At the r2SCAN+rVV10, harmonic level, ordered Cd0.8Zn0.2Te (R3m) (element: Te) shows a minimum optical phonon frequency at q = 0 (r2SCAN, imaginary given as negative) of 21 cm^-1, a highest Γ-point phonon frequency without LO-TO splitting (r2SCAN) of 185 cm^-1, a r2SCAN frequency of the softest cell-doubling mode (imaginary shown as negative) of 12 cm^-1, a r2SCAN most negative phonon frequency (0 if no imaginary modes) of 0 cm^-1, a highest frequency in the r²SCAN phonon dispersion of 189 cm^-1 and a first moment of the normalized r2SCAN phonon density of states of 105 cm^-1.
At the r2SCAN, harmonic level, AgAl3As2Te2 (P-4m2) shows a minimum optical phonon frequency at q = 0 (r2SCAN, imaginary given as negative) of 34 cm^-1, a highest Γ-point phonon frequency without LO-TO splitting (r2SCAN) of 377 cm^-1, a r2SCAN frequency of the softest cell-doubling mode (imaginary shown as negative) of 23 cm^-1, a r2SCAN most negative phonon frequency (0 if no imaginary modes) of 0 cm^-1, a highest frequency in the r²SCAN phonon dispersion of 378 cm^-1 and a first moment of the normalized r2SCAN phonon density of states of 188 cm^-1.
At the r2SCAN, harmonic level, ZrCaGe2O7 (C2) (element: Ca) shows a minimum optical phonon frequency at q = 0 (r2SCAN, imaginary given as negative) of 50 cm^-1, a highest Γ-point phonon frequency without LO-TO splitting (r2SCAN) of 896 cm^-1, a r2SCAN frequency of the softest cell-doubling mode (imaginary shown as negative) of 35 cm^-1, a r2SCAN most negative phonon frequency (0 if no imaginary modes) of 0 cm^-1, a highest frequency in the r²SCAN phonon dispersion of 924 cm^-1 and a first moment of the normalized r2SCAN phonon density of states of 385 cm^-1.
At the r2SCAN, harmonic level, FeSi-type RuSi (P213) shows a minimum optical phonon frequency at q = 0 (r2SCAN, imaginary given as negative) of 166 cm^-1, a highest Γ-point phonon frequency without LO-TO splitting (r2SCAN) of 446 cm^-1, a r2SCAN frequency of the softest cell-doubling mode (imaginary shown as negative) of 119 cm^-1, a highest frequency in the r²SCAN phonon dispersion of 480 cm^-1, a first moment of the normalized r2SCAN phonon density of states of 271 cm^-1 and an upper-to-lower edge frequency ratio of the lowest phonon band gap (r2SCAN, 1 if no gap) of 1.04.
At the r2SCAN, harmonic level, La2Zr2O7 (lanthanum zirconate) (Fd-3m) shows a minimum optical phonon frequency at q = 0 (r2SCAN, imaginary given as negative) of 54 cm^-1, a highest Γ-point phonon frequency without LO-TO splitting (r2SCAN) of 737 cm^-1, a r2SCAN frequency of the softest cell-doubling mode (imaginary shown as negative) of 55 cm^-1, a r2SCAN most negative phonon frequency (0 if no imaginary modes) of 0 cm^-1, a highest frequency in the r²SCAN phonon dispersion of 747 cm^-1 and a first moment of the normalized r2SCAN phonon density of states of 309.9 cm^-1.
According to r2SCAN, harmonic, Zr2Be2Tl (Cmmm) has a minimum optical phonon frequency at q = 0 (r2SCAN, imaginary given as negative) of 95 cm^-1, a highest Γ-point phonon frequency without LO-TO splitting (r2SCAN) of 650 cm^-1, a r2SCAN frequency of the softest cell-doubling mode (imaginary shown as negative) of 61 cm^-1, a r2SCAN most negative phonon frequency (0 if no imaginary modes) of 0 cm^-1, a highest frequency in the r²SCAN phonon dispersion of 658 cm^-1 and a first moment of the normalized r2SCAN phonon density of states of 275 cm^-1.
At the r2SCAN+rVV10, harmonic level, LaKI4 (P2/m) shows a minimum optical phonon frequency at q = 0 (r2SCAN, imaginary given as negative) of 18 cm^-1, a highest Γ-point phonon frequency without LO-TO splitting (r2SCAN) of 157 cm^-1, a r2SCAN frequency of the softest cell-doubling mode (imaginary shown as negative) of -6 cm^-1 and a highest frequency in the r²SCAN phonon dispersion of 174 cm^-1.
At the r2SCAN, harmonic level, In2Ir (Fddd) shows a minimum optical phonon frequency at q = 0 (r2SCAN, imaginary given as negative) of -28 cm^-1, a highest Γ-point phonon frequency without LO-TO splitting (r2SCAN) of 213 cm^-1, a r2SCAN frequency of the softest cell-doubling mode (imaginary shown as negative) of 21 cm^-1, a r2SCAN most negative phonon frequency (0 if no imaginary modes) of -28 cm^-1 and a highest frequency in the r²SCAN phonon dispersion of 213 cm^-1.